{"compound": "tetragonal cesium uranate (Cs2UO4)", "space_group": "I4/mmm, no. 139", "method": "r²SCAN+D3(BJ)", "static dielectric constant": 11.7}
{"compound": "cubic lithium lutetium nickel silicide LiLuNiSi", "space_group": "F-43m, no. 216", "system": "constrained to the LiScNiSi lattice", "method": "GGA-PBEsol", "largest spin moment on one atom [μB]": 0.000, "Poisson's ratio (Hill average)": 0.264, "longitudinal speed of sound in a polycrystal [km/s]": 5.574, "transverse speed of sound in a polycrystal [km/s]": 3.157, "elastic Debye temperature [K]": 446.0}
{"compound": "hexagonal vanadium monoselenide (VSe)", "space_group": "P63/mmc, no. 194", "system": "biaxial ε∥ = -2%, (0001) plane", "method": "r²SCAN", "remark": "not the ground state", "strain normal to the (0001) plane [%]": 1.623}
{"compound": "monoclinic In3Ga3S2Te4", "space_group": "Cm, no. 8", "method": "rev-vdW-DF2", "volume [Å³ per atom]": 30.8}